crystal, case, theory, remark, result
gas-phase silylation MoO2(acac)2 + SiHCl3 → MoO2(SiCl3)(acac) + Hacac, "Hacac: acetylacetone (enol), acac: acetylacetonate", transition-state theory with Eckart tunneling on ωB97M-V//ωB97X-D3(BJ), not checked against measurements; a far lower saddle may exist; another path may be far faster, base-10 logarithm of the high-pressure-limit probability of reaction per collision at 100 °C -33.9; base-10 logarithm of the high-pressure-limit probability of reaction per collision at 200 °C -28.2; base-10 logarithm of the high-pressure-limit probability of reaction per collision at 300 °C -24.4; base-10 logarithm of the high-pressure-limit probability of reaction per collision at 400 °C -21.7
gas-phase addition W((CH3)3CN)2(N(CH3)2)2 + H2O -> W((CH3)3CNH)((CH3)3CN)(N(CH3)2)2(OH), -, transition-state theory with Eckart tunneling on ωB97M-V//ωB97X-D3(BJ), not checked against measurements; may be far slower at low pressure, base-10 logarithm of the high-pressure-limit probability of reaction per collision at 100 °C -10.1; base-10 logarithm of the high-pressure-limit probability of reaction per collision at 200 °C -9.2; base-10 logarithm of the high-pressure-limit probability of reaction per collision at 300 °C -8.6; base-10 logarithm of the high-pressure-limit probability of reaction per collision at 400 °C -8.0
the gas-phase ligand exchange Rh(EtCp)(cod) + Al(CH3)3 → Rh(CH3)(cod) + Al(EtCp)(CH3)2, "cod: 1,5-cyclooctadiene", transition-state theory with Eckart tunneling on ωB97M-V//ωB97X-D3(BJ), not checked against measurements, base-10 logarithm of the high-pressure-limit probability of reaction per collision at 100 °C -21.0; base-10 logarithm of the high-pressure-limit probability of reaction per collision at 200 °C -16.3; base-10 logarithm of the high-pressure-limit probability of reaction per collision at 300 °C -14.1; base-10 logarithm of the high-pressure-limit probability of reaction per collision at 400 °C -12.9
the gas-phase silylation Rh(hfac)(CO)2 + SiHCl3 → Rh(SiCl3)(CO)2 + Hhfac, "Hhfac: hexafluoroacetylacetone (enol), hfac: hexafluoroacetylacetonate", transition-state theory with Eckart tunneling on ωB97M-V//ωB97X-D3(BJ), not checked against measurements, base-10 logarithm of the high-pressure-limit probability of reaction per collision at 100 °C -17.4; base-10 logarithm of the high-pressure-limit probability of reaction per collision at 200 °C -14.8; base-10 logarithm of the high-pressure-limit probability of reaction per collision at 300 °C -13.2; base-10 logarithm of the high-pressure-limit probability of reaction per collision at 400 °C -12.0
vapor-phase conversion of RhCl(PF3)2 and N2O to RhOCl(PF3)2 and N2 via oxygen transfer, -, transition-state theory with Eckart tunneling on ωB97M-V//ωB97X-D3(BJ), "this method missed its lab check on rates; spin-contaminated; a lower saddle may exist; needs a change of spin, so may be far slower; a far lower saddle may exist", "log10 per-collision reaction probability (singlet PES, HPL, 100 °C) -23.0; log10 per-collision reaction probability (singlet PES, HPL, 200 °C) -18.9; log10 per-collision reaction probability (singlet PES, HPL, 300 °C) -16.1; log10 per-collision reaction probability (singlet PES, HPL, 400 °C) -14.2"
gas-phase silylation ScCp2Cl + SiH4 → Sc(SiH3)CpCl + CpH, -, transition-state theory with Eckart tunneling on ωB97M-V//ωB97X-D3(BJ), not checked against measurements, base-10 logarithm of the high-pressure-limit probability of reaction per collision at 100 °C -28.2; base-10 logarithm of the high-pressure-limit probability of reaction per collision at 200 °C -21.9; base-10 logarithm of the high-pressure-limit probability of reaction per collision at 300 °C -18.4; base-10 logarithm of the high-pressure-limit probability of reaction per collision at 400 °C -16.2
gas-phase reaction Ga(C2H5)F2 + HF → GaF3 + C2H6, -, transition-state theory with Eckart tunneling on ωB97M-V//ωB97X-D3(BJ), this method missed its lab check on rates, base-10 logarithm of the high-pressure-limit probability of reaction per collision at 100 °C -10.7; base-10 logarithm of the high-pressure-limit probability of reaction per collision at 200 °C -9.3; base-10 logarithm of the high-pressure-limit probability of reaction per collision at 300 °C -8.4; base-10 logarithm of the high-pressure-limit probability of reaction per collision at 400 °C -7.7
the gas-phase abstraction Ti(CH3)2Cp2 + CH3 → Ti(CH2)(CH3)Cp2 + CH4, -, transition-state theory with Eckart tunneling on ωB97M-V//ωB97X-D3(BJ), not checked against measurements, base-10 logarithm of the high-pressure-limit probability of reaction per collision at 100 °C -9.2; base-10 logarithm of the high-pressure-limit probability of reaction per collision at 200 °C -8.3; base-10 logarithm of the high-pressure-limit probability of reaction per collision at 300 °C -7.6; base-10 logarithm of the high-pressure-limit probability of reaction per collision at 400 °C -7.1